Calculated properties

[HSE06-D3//r2SCAN+rVV10] AlMe3 adsorbed on α-quartz SiO2(0001) with 9.7 geminal silanols per nm², 0.70 intact molecules per nm² (remark: the same calculation in r2SCAN+rVV10 missed its lab check): adsorption energy (against half a free Al2Me6 molecule) = -0.48 eV
[r²SCAN] glassy InGaZnO₄, O atom (bonded to 2 Ga and 1 Zn; 2.19 Å from the defect) at interstitial H (charge -1; as a hydroxyl; nearest metals Ga at 2.4 Å, Ga at 2.5 Å, Zn at 2.8 Å, Ga at 2.9 Å and Ga at 3.1 Å) (remark: such values missed their lab check; a learned potential made the glass; metals trap two of the electrons, and in HSE06 such forms are almost never as stable as charge +1): quadrupole coupling C_Q of ¹⁷O = 5.49 MHz, field-gradient asymmetry η = 0.43
[PBE0-D3(BJ)] gas-phase reaction B(vinyl)3 → B(vinyl)2 + vinyl: B-C distance to the leaving ligand in the reactant = 1.555 Å, total Wiberg-Mayer bond order to the leaving ligand = 1.04, relaxed force constant of the bond that breaks = 392 N/m, Bader charge on the leaving ligand in the reactant = -0.67 e, electronic dissociation energy to unrelaxed fragments = 516 kJ/mol
[DD-PBE0 on HSE06 geometries] w-aluminum nitride, As atom occupying an Al lattice site, charge -3, spin 1/2, about C1 symmetry, nucleus: Al with 4 N at 1.84 to 1.92 Å, 2.73 Å from the atom with the most spin (remark: this charge is never the stable one): quadrupole coupling eQVzz/h of ²⁷Al = -5.76 MHz, net spin on the atom (in its Voronoi cell) = 0.025 electrons
[r2SCAN on HSE06 geometries] silicon-I, Rh interstitial, charge 0, spin 1/2, about C2v symmetry, nucleus: Si with 4 Si at 2.34 to 2.36 Å, 4.84 Å from the atom with the most spin, mean of 2 alike (remark: sensitive to the k-mesh): net spin on the atom (in its Voronoi cell) = 0.000 electrons
[optB88-vdW//rev-vdW-DF2] ScI₃* + AlH₂* -> AlH₂I* + ScI₂* on Al/Sc-terminated Al₃Sc (111) (remark: the same calculation in rev-vdW-DF2 missed its lab check): activation barrier from the separately adsorbed reactants = 1.34 eV
[RPBE//rev-vdW-DF2] Si₂H₆ adsorbed on the Si-terminated NiSi₂(111) surface (remark: the same calculation in rev-vdW-DF2 missed its lab check): adsorption energy (negative if bound) = 0.20 eV, formation energy (against SiH4(g) and H2(g)) = 0.32 eV
[HSE06] α-Al2O3 (R-3c), Cl on O's site next to a vacancy of Al, charge -1, spin 1/2, about C1 symmetry, nucleus: Cl with 3 Al at 2.18 to 2.37 Å, part of the defect, 2.63 Å from the atom with the most spin (remark: the isotropic part lacks core polarization; in a test radical the isotropic part was over 25% off the all-electron value): principal ³⁵Cl hyperfine value (smallest in size) = 29.2 MHz, principal ³⁵Cl hyperfine value (middle in size) = 29.4 MHz, principal ³⁵Cl hyperfine value (largest in size) = 66.4 MHz
[DD-PBE0 on HSE06 geometries] wurtzite zinc oxide (P6₃mc), Cu atom occupying a Zn lattice site adjacent to a Zn-site vacancy, charge -1, spin 1, about Cs symmetry, nucleus: O with 1 Cu at 1.93 Å and 3 Zn at 1.96 to 2.00 Å, 1.93 Å from the atom with the most spin: isotropic ¹⁷O hyperfine coupling a = -6.40 MHz, axial ¹⁷O hyperfine coupling b (A∥ = a + 2b) = 3.93 MHz, quadrupole coupling eQVzz/h of ¹⁷O = 0.79 MHz, net spin on the atom (in its Voronoi cell) = 0.086 electrons
[optB88-vdW//rev-vdW-DF2] decomposition of chemisorbed or physisorbed HCHO to surface-bound HCO and H on Co/Si-terminated CoSi₂(110) (remark: the same calculation in rev-vdW-DF2 missed its lab check): activation barrier from the adsorbed reactant = 0.96 eV, energy of the transition state relative to the gas-phase reactant = -1.06 eV
[r²SCAN] the Σ55 (9-52)[11-2] symmetric tilt grain boundary in fcc Al (remark: not checked against measurements): work of separation = 1.62 J/m²
[r²SCAN] amorphous In-Zn oxide (In:Zn = 1:1), Zn atom (bonded to 4 O at 1.96 to 2.03 Å), defect-free, quenched sample 1 (remark: such values missed their lab check; a learned potential made the glass): quadrupole coupling C_Q of ⁶⁷Zn = 9.5 MHz, field-gradient asymmetry η = 0.43